DFT (r2SCAN) run on wurtzite GaN (P63mc), P on N's site next to interstitial F, charge +1 finished: Bader effective charge of an individual N atom at a distance of 3.3 Å from the defect center = -1.61 e, q_Bader(N) averaged over 2 atoms 3.5 Å from the defect center = -1.60 e, Bader effective charge of an individual Ga atom at a distance of 3.6 Å from the defect center = 1.61 e, Bader effective charge of an individual N atom at a distance of 3.7 Å from the defect center = -1.57 e, Bader effective charge of an individual N atom at a distance of 4.9 Å from the defect center = -1.66 e
r²SCAN on r²SCAN+rVV10 geometries run on β-Si3N4(0001) with 6.0 NH2 and 6.0 NH per nm², surface N atom (bonded to H and Si, and to Ti of the adsorbate; donating an H bond to N; 0.1 Å above the adsorbate-free surface's top heavy atom) beside the adsorbed product of the step N-H* + Ti(NMe2)4 → N-Ti(NMe2)3* + HNMe2, coverage 0.67 per nm² (remark: the product may have lower forms) finished: ground-state q_Bader(N) = -1.76 e, Bader charge of N with the core hole (hole charge included) = -1.46 e
r²SCAN on r²SCAN+rVV10 geometries run on amorphous Si2N2O with 1.7 NH2, 3.4 OH and 3.4 NH per nm², surface N atom (bonded to 2 H, and to C of the adsorbate; accepting an H bond from O; 0.3 Å below the adsorbate-free surface's top heavy atom) beside reacted MeCHO (turned into C2H6NO (with NH2 from the slab, on Si)), coverage 0.85 per nm² (remark: one small patch, and a learned potential made the glass; the surface is metastable, as it has a lower form; other products may be lower) finished: ground-state q_Bader(N) = -1.19 e, Bader charge of N with the core hole (hole charge included) = -1.25 e
r²SCAN on r²SCAN+rVV10 geometries run on bare (110) face of RuAl, N atom (bonded to 2 C and Zr, and to Al of the surface) of intact adsorbed ZrCp(NMe2)3, coverage 1.00 per nm² finished: ground-state q_Bader(N) = -1.41 e, Bader charge of N with the core hole (hole charge included) = -1.28 e, Bader electrons gained by the adsorbate upon core-hole creation (overestimates the charge transfer) = 0.59